We ran PET-OMat-S (machine-learned potential) on a neutral C interstitial in Ir3Cu [C2/m] (36-atom cell, Ir-rich) and found that its defect formation energy is 1.5 eV.
We ran PBEsol+D3 on InAl5As6 [R3, rhombohedral] and found that its computed largest Eg near the Fermi energy is 1.578 eV and its computed energy gap between occupied and unoccupied states is 1.578 eV.
When La substituting for Ca in SrCaGaSi [Amm2] (1 in 7) is calculated with r2SCAN+SOC (remark: doubtful: it includes the strain energy of another functional's geometry), the substitution energy is -0.3 eV.
When a (0 1 0)-oriented surface of AgBi2S3F [P2_1/m, monoclinic] (slab thickness = 5.9 Å) is calculated with HSE06 hybrid DFT, the electron affinity is 4.0 eV.
We ran HISS on a slab cut parallel to the (101) plane of Ta3B2 (approx. thickness 9 Å, Hf instead of the outermost Ta) and found that its DOS within ~0.2 eV of EF is 0.328 states/eV per atom.
We ran DFT (PBEsol) on a Sb dopant on a Si site (4-fold site) in Ca2Rh4AlSi3 [C222, orthorhombic] (sublattice concentration 1/9) (remark: doubtful: it relaxed to a cell whose proportions differ from the given one's by over 8%) and found that its substitution energy is 0.5 eV.
When a Hf dopant on a Ta site (next to 8 Ta) in Ta7Mo [Cmmm, orthorhombic] (dopant: Hf, 14.3%) is calculated with PBEsol+DMFT, the highest long-lived on-site d-electron moment in the paramagnetic (PM) phase is 0.081 Bohr magnetons and the largest instantaneous d-shell magnetic moment is 1.713 Bohr magnetons.
When a (1 0 0)-oriented surface of BaBiS2F [P4/nmm, tetragonal] (slab thickness = 4.2 Å) is calculated with r2SCAN+SOC, the computed band gap is 1.6 eV.
When a Pb dopant on an Ir site in Mo3Ir [Pm-3n, cubic] (dopant: Pb, 12.5%) is calculated with DFT (PBEsol), the DOS within ~0.4 eV of EF is 1.011 states/eV per atom.
We ran r2SCAN+rVV10 on a (1 0 0)-oriented surface of NbNi2Al5 [I4/mmm, tetragonal] (slab thickness = 9.8 Å) (remark: doubtful: it includes the strain energy of another functional's geometry) and found that its surface energy γ is 2.1 J m⁻².
We ran HSE06 hybrid DFT on a neutral native Cr interstitial in RbCrSe2 [R-3m, rhombohedral] (28 atoms/cell) (remark: doubtful) and found that its computed largest Eg near the Fermi energy is 1.064 eV.
When Pd2CuIn [P4/mmm, tetragonal] is calculated with r2SCAN meta-GGA, the DOS within ~0.4 eV of EF is 0.236 states/eV per atom.
We ran DFT (PBEsol) on a (0 0 1)-oriented surface of AgZn4 [Immm, orthorhombic] (slab thickness = 13.6 Å) and found that its E_vac − EF is 4.2 eV.
We ran vdW-DF2 on a neutral Mn vacancy in Rb2MnCl5Br [I4mm] (36-atom cell, from the pure elements) (remark: doubtful: it includes the strain energy of another functional's geometry) and found that its defect formation energy is 5.9 eV.
When Na2ThAs2 [P-3m1, trigonal] is calculated with HSE06 hybrid DFT, the computed largest Eg near the Fermi energy is 1.790 eV and the computed energy gap between occupied and unoccupied states is 1.790 eV.
We ran DFT (PBEsol) on a (1 0 0)-oriented surface of Fe3Al [I4/mmm, tetragonal] (slab thickness = 4.0 Å) and found that its total magnetic moment per atom is 1.7 Bohr magnetons per atom.
We ran HSE06 hybrid DFT on the (100) surface of LiInS2 [Pna21] (6.9 Å film) and found that its computed lowest direct bandgap is 2.908 eV. Measurements on bulk LiInS2 (Pna21) find a band gap of 3.59 eV (298 K).
We ran r2SCAN meta-GGA on a (1 0 1)-oriented surface of Mg4FeRh5 [P4/mmm, tetragonal] (slab thickness = 9.0 Å) and found that its total magnetic moment per atom is 0.5 Bohr magnetons per atom.
When the (010) surface of Y6CoBr10 [P-1] (8.0 Å film) is calculated with HISS, the largest atomic spin magnetic moment is 1.347 Bohr magnetons.
We ran DFT-LDA on a two-dimensional (2D) nanosheet of In2Te5 [C2/m, monoclinic] (3 monolayers) and found that its ionisation energy is 5.1 eV.
When a (0 0 1)-oriented surface of Al2GeO5 [Cmcm, orthorhombic] (slab thickness = 9.4 Å) is calculated with HSE06 hybrid DFT, the avg. NN distance rNN is 1.776 Å, the extent of the slab's atomic coordinates along the surface normal is 7.617 Å and the shortest nearest-neighbor distance is 1.694 Å.
We ran HSE06 hybrid DFT on a neutral Rb vacancy in RbMnAs [P4/nmm] (24-atom cell) and found that its DOS within ~0.4 eV of EF is 0.279 states/eV per atom, its total spin magnetic moment of the cell is 0.000 Bohr magnetons and its largest atomic spin magnetic moment is 4.084 Bohr magnetons.
When Ni12CrGe5 [P-62m] (far pair) is calculated with HSE06 hybrid DFT (remark: doubtful: it includes the strain energy of another functional's geometry), the defect–defect interaction energy (negative if attractive) is 1.214 eV.
When neutral Ru on the Al site in TiNb2Ru4Al [R-3m, rhombohedral] (32 atoms/cell) is calculated with HSE06 hybrid DFT, the DOS within ~0.4 eV of EF is 0.234 states/eV per atom.